Simulation summary

PBEsol+DMFT gives the (0 0 1) tetragonal MnGaSn surface in I4/mmm (6.1 Å film) a largest lasting moment of a d shell in the paramagnet of 2.941 μB and a largest instantaneous moment of a d shell of 3.242 μB. PBEsol+DMFT gives cubic FeAl2 in Fd-3m a largest lasting moment of a d shell in the paramagnet of 0.319 μB and a largest instantaneous moment of a d shell of 1.691 μB. PBEsol+DMFT predicts that the (1 0 0) tetragonal Ba2CrO3F surface in P4/nmm (7.9 Å film) has a largest lasting moment of a d shell in the paramagnet of 2.911 μB and a largest instantaneous moment of a d shell of 3.043 μB. PBEsol+DMFT gives a Ta-on-Mo substitution (Ta_Mo) (site 4 of 4) in cubic Mo15Co in Pm-3m (1 in 30) a largest lasting moment of a d shell in the paramagnet of 1.041 μB and a largest instantaneous moment of a d shell of 1.763 μB. PBEsol+DMFT predicts that Mn substituting for Ge in beta-MoGe2 in I4/mmm (5.56% Mn) has a largest lasting moment of a d shell in the paramagnet of 3.554 μB and a largest instantaneous moment of a d shell of 3.716 μB. PBEsol+DMFT gives MnRuP4 in P2/m a largest lasting moment of a d shell in the paramagnet of 1.102 μB, a largest instantaneous moment of a d shell of 2.063 μB and a mass enhancement of the quasiparticles of 2.300. PBEsol+DMFT gives the (100) surface of Ti2VO4 in Fdd2 (4.7 Å film) a largest lasting moment of a d shell in the paramagnet of 0.595 μB, a largest instantaneous moment of a d shell of 1.678 μB and a mass enhancement of the quasiparticles of 1.867. PBEsol+DMFT predicts that the (0 0 1) marcasite-type NiSe2 surface in Pnnm (7.3 Å film) has a largest lasting moment of a d shell in the paramagnet of 0.217 μB and a largest instantaneous moment of a d shell of 1.087 μB. PBEsol+DMFT gives a Ta-on-Hf substitution (Ta_Hf) in trigonal CrHfAs2 in P-3m1 (1 in 8) a largest lasting moment of a d shell in the paramagnet of 3.269 μB and a largest instantaneous moment of a d shell of 3.524 μB. PBEsol+DMFT predicts that In substituting for Mn in MnFe2Si in Fm-3m (1 in 8) has a largest lasting moment of a d shell in the paramagnet of 2.808 μB and a largest instantaneous moment of a d shell of 3.119 μB. PBEsol+DMFT predicts that tetragonal BaIrNiAs2 in I-4m2 has a largest lasting moment of a d shell in the paramagnet of 0.154 μB, a largest instantaneous moment of a d shell of 1.006 μB and a mass enhancement of the quasiparticles of 1.175. PBEsol+DMFT predicts that monoclinic NbWO5 in C2/c has a largest lasting moment of a d shell in the paramagnet of 0.087 μB, a largest instantaneous moment of a d shell of 1.395 μB and a mass enhancement of the quasiparticles of 1.026. PBEsol+DMFT gives the (10-10) trigonal LaVN2 surface in P3_121 (6.4 Å film) a largest lasting moment of a d shell in the paramagnet of 0.678 μB and a largest instantaneous moment of a d shell of 1.776 μB. PBEsol+DMFT gives a Ge-on-Co substitution (Ge_Co) in full-Heusler MnCo2Sn (1 in 16) a largest lasting moment of a d shell in the paramagnet of 3.587 μB and a largest instantaneous moment of a d shell of 3.730 μB. PBEsol+DMFT predicts that a Ga-on-Mn substitution (Ga_Mn) in rhombohedral CdMnBr4 in R-3m (1 in 4) has a largest lasting moment of a d shell in the paramagnet of 4.870 μB and a largest instantaneous moment of a d shell of 4.883 μB. PBEsol+DMFT predicts that ScPdSi in Pnma has a largest lasting moment of a d shell in the paramagnet of 0.010 μB, a largest instantaneous moment of a d shell of 0.776 μB and a mass enhancement of the quasiparticles of 1.008. PBEsol+DMFT predicts that a Rh-on-Co substitution (Rh_Co) in tetragonal Ir2CoPt in P4mm (1 in 8) has a largest lasting moment of a d shell in the paramagnet of 0.742 μB and a largest instantaneous moment of a d shell of 1.635 μB. PBEsol+DMFT gives a neutral Hf interstitial in HfZrVS6 in R3 (36-atom cell) a largest lasting moment of a d shell in the paramagnet of 2.004 μB and a largest instantaneous moment of a d shell of 2.376 μB. PBEsol+DMFT predicts that the (1 1 0) cubic Fe2CoAl surface in F-43m (6.0 Å film) has a largest lasting moment of a d shell in the paramagnet of 2.335 μB and a largest instantaneous moment of a d shell of 2.632 μB. PBEsol+DMFT predicts that Heusler Co2MnGa in Fm-3m has a largest lasting moment of a d shell in the paramagnet of 3.294 μB and a largest instantaneous moment of a d shell of 3.505 μB. PBEsol+DMFT predicts that PtNi2 in C2/m has a largest lasting moment of a d shell in the paramagnet of 0.328 μB, a largest instantaneous moment of a d shell of 1.058 μB and a mass enhancement of the quasiparticles of 1.854. PBEsol+DMFT gives orthorhombic Al2MnWO8 in Cmmm a largest lasting moment of a d shell in the paramagnet of 2.952 μB and a largest instantaneous moment of a d shell of 3.153 μB. PBEsol+DMFT predicts that a Cr-on-Ag substitution (Cr_Ag) in stannite-type Ag2ZnSnS4 (10% Cr) has a largest lasting moment of a d shell in the paramagnet of 4.685 μB and a largest instantaneous moment of a d shell of 4.719 μB. PBEsol+DMFT gives MnCuFe3Al3 in Imm2 a largest lasting moment of a d shell in the paramagnet of 2.518 μB and a largest instantaneous moment of a d shell of 2.983 μB. PBEsol+DMFT predicts that tetragonal Co8Pd in I4/mmm has a largest lasting moment of a d shell in the paramagnet of 0.992 μB and a largest instantaneous moment of a d shell of 1.689 μB. PBEsol+DMFT predicts that Fe substituting for Co in Co2Pt3 in I4/mmm (1 in 10) has a largest lasting moment of a d shell in the paramagnet of 2.699 μB and a largest instantaneous moment of a d shell of 2.904 μB. PBEsol+DMFT predicts that the (1 1 0) orthorhombic BaCuMnSe3 surface in Cmcm (11.4 Å film) has a largest lasting moment of a d shell in the paramagnet of 4.365 μB and a largest instantaneous moment of a d shell of 4.424 μB. PBEsol+DMFT predicts that monoclinic FeCo3B4 in Pm has a largest lasting moment of a d shell in the paramagnet of 0.639 μB and a largest instantaneous moment of a d shell of 1.802 μB. PBEsol+DMFT predicts that orthorhombic YRu2BP in Cmcm has a largest lasting moment of a d shell in the paramagnet of 0.068 μB, a largest instantaneous moment of a d shell of 1.490 μB and a mass enhancement of the quasiparticles of 1.108. PBEsol+DMFT predicts that Co in Fm-3m has a largest lasting moment of a d shell in the paramagnet of 0.618 μB, a largest instantaneous moment of a d shell of 1.577 μB and a mass enhancement of the quasiparticles of 1.982. PBEsol+DMFT predicts that orthorhombic CrMoAs2 in Pmc2_1 has a largest lasting moment of a d shell in the paramagnet of 1.055 μB, a largest instantaneous moment of a d shell of 2.255 μB and a mass enhancement of the quasiparticles of 1.736. PBEsol+DMFT gives a neutral missing Hf atom (v_Hf) in cubic HfNbMn2 in Fm-3m (32-atom cell) a largest lasting moment of a d shell in the paramagnet of 0.740 μB and a largest instantaneous moment of a d shell of 2.053 μB.